DFT results

Rh(C2H4)* on the Si-terminated RhSi(011) surface (MnP structure type, axes b < a < c)
functional: rev-vdW-DF2
shortest Rh-Si distance (adsorbate Rh, surface Si): 2.26 Å
nearest-neighbor distance from adsorbate Rh to surface Rh: 2.71 Å
longest Rh–C bond in the adsorbed species: 2.17 Å
carbon–hydrogen bond length in the adsorbate: 1.09 Å
C–C bond length in the adsorbate: 1.40 Å